Simulation summary

transition-state theory on r²SCAN+rVV10 predicts that the reaction Hf(NMe2)4 → C8H23HfN4* + H* (by C-H scission; Hf(NMe2)4 = tetrakis(dimethylamido)hafnium) at a full inhibitor layer of iodoethane (bound by EtI → C2H4* + I* + ½ H2; 2.5 per nm²) on bare Ru(0001) (1.57 nm² cell, gas at 10 Pa) (remark: not checked against measurements; assumes that the H is carried off; with estimated vibrations) has a log10 of the net turnover frequency in s⁻¹ at 150 °C, neglecting competing reactions of -2.8, a log10 of the net turnover frequency in s⁻¹ at 250 °C, neglecting competing reactions of -3.5 and a log10 of the net turnover frequency in s⁻¹ at 350 °C, neglecting competing reactions of -4.0.
transition-state theory on r²SCAN+rVV10 predicts that the reaction [C5H7O2]* + HfCp(NMe2)3 → NMe2* + [C5H7O2]Hf(C5H5)(NMe2)2* (HfCp(NMe2)3 = (cyclopentadienyl)tris(dimethylamido)hafnium) at a full inhibitor layer of acetylacetone (enol) (bound by Hacac → C5H7O2* + ½ H2; 2.7 per nm²), less one molecule per cell, on pristine Cu(111) (1.48 nm² cell, gas at 10 Pa) (remark: not checked against measurements; a product has no bond to the surface, and might desorb; an unconfirmed saddle; the product can fall back, so it assumes a further step that takes 1 s; with estimated vibrations) has a log10 of the net turnover frequency in s⁻¹ at 150 °C, neglecting competing reactions of -3.4, a log10 of the net turnover frequency in s⁻¹ at 250 °C, neglecting competing reactions of -3.9 and a log10 of the net turnover frequency in s⁻¹ at 350 °C, neglecting competing reactions of -4.7.
transition-state theory on rev-vdW-DF2//r²SCAN+rVV10 gives the reaction [C3H7O]* + MoCl5 → Cl* + [C3H7O]MoCl4 at a full inhibitor layer of isopropanol (bound by iPrOH + OH* → C3H7O* + H2O; 3.6 per nm²), less one molecule per cell, on amorphous Al$_2$O$_3$ with 7.2×10¹⁴ OH/cm² (1.11 nm² cell, gas at 10 Pa) (remark: not checked against measurements; an unconfirmed saddle; one patch of a glass that a learned potential made; the slab has a lower form; with estimated vibrations) a log10 of the net turnover frequency in s⁻¹ at 250 °C, neglecting competing reactions of 2.9, a log10 of the net turnover frequency in s⁻¹ at 400 °C, neglecting competing reactions of 1.8 and a log10 of the net turnover frequency in s⁻¹ at 550 °C, neglecting competing reactions of 1.1.
transition-state theory on rev-vdW-DF2//r²SCAN+rVV10 gives the reaction N-H* + Zr(NMe2)4 → N-Zr(NMe2)3* + HNMe2 (Zr(NMe2)4 = tetrakis(dimethylamido)zirconium) on amorphous Si3N4 with 4.3 NH2 and 4.3 NH per nm² (1.16 nm² cell, gas at 10 Pa) (remark: this method missed its lab check on sticking probabilities; crowded by its periodic images; includes a surface proton's move; its edge-sharing tetrahedra may be unusually reactive; one patch of a glass that a learned potential made; the slab has a lower form) a log10 of the net turnover frequency in s⁻¹ at 150 °C, neglecting competing reactions of 1.3, a log10 of the net turnover frequency in s⁻¹ at 250 °C, neglecting competing reactions of -0.2, a log10 of the net turnover frequency in s⁻¹ at 350 °C, neglecting competing reactions of -1.2 and a log10 of the net turnover frequency in s⁻¹ at 450 °C, neglecting competing reactions of -1.9.
transition-state theory on rev-vdW-DF2//r²SCAN+rVV10 predicts that the reaction C4H10N* → C4H9N + H* at a full inhibitor layer of butylamine (bound by BuNH2 → C4H10N* + ½ H2; 5.9 per nm²) on pristine Mo(110) (1.54 nm² cell) (remark: r2SCAN+rVV10 missed its lab check on layers' densities and losses; a lower path may exist; the loss may only thin the layer) has a log10 of the net turnover frequency in s⁻¹ at 150 °C, neglecting competing reactions of -3.4, a log10 of the net turnover frequency in s⁻¹ at 250 °C, neglecting competing reactions of 1.0, a log10 of the net turnover frequency in s⁻¹ at 350 °C, neglecting competing reactions of 3.9 and a log10 of the net turnover frequency in s⁻¹ at 450 °C, neglecting competing reactions of 6.0.
transition-state theory on ωB97M-V//r²SCAN+rVV10 predicts that the reaction C3H9Si* + H2 → C3H10Si + H* at a full inhibitor layer of (dimethylamino)trimethylsilane (bound by SiMe3(NMe2) + H* → SiC3H9* + C2H7N; 2.8 per nm²) on amorphous SiO$_2$ with 4.1×10¹⁴ OH/cm² (1.45 nm² cell, gas at 10 Pa) (remark: r2SCAN+rVV10 missed its lab check on layers' densities and losses; one patch of a glass that a learned potential made; the loss may only thin the layer; the slab has a lower form) has a log10 of the net turnover frequency in s⁻¹ at 150 °C, neglecting competing reactions of -28.4, a log10 of the net turnover frequency in s⁻¹ at 250 °C, neglecting competing reactions of -22.4, a log10 of the net turnover frequency in s⁻¹ at 350 °C, neglecting competing reactions of -18.4 and a log10 of the net turnover frequency in s⁻¹ at 450 °C, neglecting competing reactions of -15.4.
transition-state theory on r²SCAN+rVV10 gives the reaction HfCl4 → HfCl3* + Cl* at a full inhibitor layer of pyridine (bound by pyridine → C5H4N* + ½ H2; 4.7 per nm²), less one molecule per cell, on pristine W(110) (1.48 nm² cell, gas at 10 Pa) (remark: not checked against measurements; a higher saddle may lie on the way; the inhibitors move aside, over an unknown barrier; the product can fall back, so it assumes a further step that takes 1 s; with estimated vibrations) a log10 of the net turnover frequency in s⁻¹ at 150 °C, neglecting competing reactions of -19.2, a log10 of the net turnover frequency in s⁻¹ at 250 °C, neglecting competing reactions of -15.4 and a log10 of the net turnover frequency in s⁻¹ at 350 °C, neglecting competing reactions of -12.8.
transition-state theory on rev-vdW-DF2//r²SCAN+rVV10 predicts that the reaction MoO2Cl2 → MoO2Cl* + Cl* at a full inhibitor layer of pivalic acid (bound by tBuCOOH → C5H9O2* + ½ H2; 3.9 per nm²) on clean TiN(100) (1.78 nm² cell, gas at 10 Pa) (remark: not checked against measurements; a product has no bond to the surface, and might desorb; its electronic state is in doubt; the adsorbed precursor is ionized, so this holds only at about one per cell; the product can fall back, so it assumes a further step that takes 1 s; the reference layer relaxed to a lower form; with estimated vibrations) has a log10 of the net turnover frequency in s⁻¹ at 250 °C, neglecting competing reactions of -24.5, a log10 of the net turnover frequency in s⁻¹ at 400 °C, neglecting competing reactions of -22.2 and a log10 of the net turnover frequency in s⁻¹ at 550 °C, neglecting competing reactions of -20.7.